Computed values

Q: What does r²SCAN+rVV10 give for MoSnSe4 (space group P-6m2) (remark: doubtful: it includes the strain energy of another functional's geometry)?
A: The E_f is -0.34 eV/atom.

Q: What does MACE-MPA-0 (machine-learned potential) give for CaHfPd4P4 (space group C2/m)?
A: The E_f is -0.72 eV/atom.

Q: What does PBE give for PbHgS2 (space group R3m)?
A: The E_f is -0.26 eV/atom.

Task: estimate the PBE result for Ni4GeSi3 (space group R3) (remark: doubtful: it includes the strain energy of another functional's geometry).
Answer: E_f -0.30 eV/atom

Q: What does PBEsol give for Hf2VTiO8 (space group P-4m2)?
A: The E_f is -3.08 eV/atom.

Q: What does LDA give for YScN2 (space group P4/mmm)?
A: The E_f is -2.20 eV/atom.

Q: What does MACE-MPA-0 (machine-learned potential) give for LaTiNSe2 (space group I212121)?
A: The E_f is -1.45 eV/atom.

Task: estimate the PBEsol result for TiCr3Se6 (space group R3).
Answer: E_f -0.63 eV/atom

Q: What does r²SCAN+D3(BJ) give for MoReS2Se2 (space group P-6m2) (remark: doubtful: it includes the strain energy of another functional's geometry)?
A: The E_f is -0.58 eV/atom.

Q: What does LDA give for WTiTe4 (space group Cm) (remark: doubtful: it includes the strain energy of another functional's geometry)?
A: The E_f is -0.28 eV/atom.

Task: estimate the WC result for CuCr2Se4 (space group Fd-3m) (remark: doubtful: it includes the strain energy of another functional's geometry).
Answer: E_f -0.46 eV/atom

Q: What does LDA give for Ba2TiRuO6 (space group Fm-3m) (remark: doubtful: it includes the strain energy of another functional's geometry)?
A: The E_f is -2.84 eV/atom.

Q: What does r2SCAN give for ErNi4Ag (space group F-43m) (remark: doubtful: it includes the strain energy of another functional's geometry)?
A: The E_f is -0.27 eV/atom.

Task: estimate the PBE result for ordered AgIn0.5Ga0.5Te2 (space group Ama2).
Answer: E_f -0.24 eV/atom

Task: estimate the rev-vdW-DF2 result for YAl3B2N6 (space group Cm).
Answer: E_f -1.01 eV/atom

Q: What does PBE give for ScCo3C (space group Pm-3m)?
A: The E_f is -0.29 eV/atom.

Task: estimate the LDA result for Al3NAs2 (space group P3m1).
Answer: E_f -0.53 eV/atom

Task: estimate the PBEsol result for CoAuSn8 (space group C222).
Answer: E_f -0.13 eV/atom

Q: What does LDA give for Sr3HfMn2O9 (space group P4/mmm) (remark: not the ground state; doubtful: it includes the strain energy of another functional's geometry)?
A: The E_f is -3.07 eV/atom.

Task: estimate the PBE result for ordered Nb0.5Ta0.5O2 (space group Pmn21).
Answer: E_f -2.58 eV/atom

Q: What does PBE give for InGa2YN4 (space group P-42m)?
A: The E_f is -0.50 eV/atom.

Q: What does PBEsol give for LuCrGe2 (space group Cmcm)?
A: The E_f is -0.23 eV/atom.

Q: What does AM05 give for PtGe2 (platinum digermanide) (space group P6/mmm) (remark: doubtful: it includes the strain energy of another functional's geometry)?
A: The E_f is 0.22 eV/atom.

Q: What does PBE+U give for Tl2Cr2As2O7 (space group P1)?
A: The E_f is -1.60 eV/atom.

Task: estimate the r2SCAN result for Cd3P2 (space group P-3m1).
Answer: E_f -0.04 eV/atom
Experimentally, Cd3P2 (P42/nmc) has a formation enthalpy of -24 kcal/mol.

Q: What does LDA give for SnC3O8 (space group C2)?
A: The E_f is -1.27 eV/atom.

Q: What does MACE-MPA-0 (machine-learned potential) give for Ge5Si7 (space group P3m1)?
A: The E_f is 0.02 eV/atom.

Q: What does vdW-DF give for FePtNi2 (space group R-3m)?
A: The E_f is -0.04 eV/atom.

Q: What does PBEsol give for HfSnGeSiO8 (space group Pmmm)?
A: The E_f is -2.26 eV/atom.

Task: estimate the PBE result for CaZrPt4 (space group F-43m) (remark: doubtful: it includes the strain energy of another functional's geometry).
Answer: E_f -0.80 eV/atom

Task: estimate the PBEsol result for PtNi7Ge7Si (space group Cm).
Answer: E_f -0.41 eV/atom

Q: What does optB88-vdW give for SnPb3C2Ge2 (space group P3m1) (remark: doubtful: it includes the strain energy of another functional's geometry)?
A: The E_f is 0.82 eV/atom.